DFT results

wurtzite AlN [P63mc], Ge on Al's site next to Y on Al's site, charge 0, spin 1/2, about C1 symmetry, nucleus: N with 3 Al at 1.87 to 1.91 Å and 1 Ge at 1.96 Å, 1.96 Å from the atom with the most spin / PBEsol on HSE06 geometries (remark: this charge is never the stable one) / isotropic ¹⁴N hyperfine coupling a: 57.2 MHz / axial ¹⁴N hyperfine coupling b (A∥ = a + 2b): 4.16 MHz / quadrupole coupling eQVzz/h of ¹⁴N: 1.62 MHz / net spin on the atom (in its Voronoi cell): 0.105 electrons
α-GaN, calcium–calcium defect pair (Ca_Ga–Ca_Ga), charge -1, spin 1/2, about Cs symmetry, nucleus: N with 4 Ga at 1.93 to 1.96 Å, 2.94 Å from the atom with the most spin, mean of 2 alike / DD-PBE0 on HSE06 geometries / isotropic ¹⁴N hyperfine coupling a: 3.41 MHz / axial ¹⁴N hyperfine coupling b (A∥ = a + 2b): 2.52 MHz / quadrupole coupling eQVzz/h of ¹⁴N: 0.28 MHz / net spin on the atom (in its Voronoi cell): 0.044 electrons
h-BN [P63/mmc], B on N's site, at the measured lattice, charge -1, spin 1/2, about C3v symmetry, nucleus: N with 3 B at 1.42 to 1.46 Å, 2.61 Å from the atom with the most spin, mean of 6 alike / PBEsol on HSE06 geometries / isotropic ¹⁴N hyperfine coupling a: -0.85 MHz / axial ¹⁴N hyperfine coupling b (A∥ = a + 2b): 0.57 MHz / quadrupole coupling eQVzz/h of ¹⁴N: -0.81 MHz / net spin on the atom (in its Voronoi cell): 0.012 electrons
beta-Si3N4, carbon–titanium defect pair (C_Si–Ti_Si), charge -3, spin 1/2, about C1 symmetry, nucleus: N with 2 Si at 1.67 Å and 1 Ti at 2.04 Å, 2.04 Å from the atom with the most spin / PBEsol on HSE06 geometries / isotropic ¹⁴N hyperfine coupling a: -3.68 MHz / axial ¹⁴N hyperfine coupling b (A∥ = a + 2b): -0.52 MHz / quadrupole coupling eQVzz/h of ¹⁴N: 1.04 MHz / net spin on the atom (in its Voronoi cell): 0.017 electrons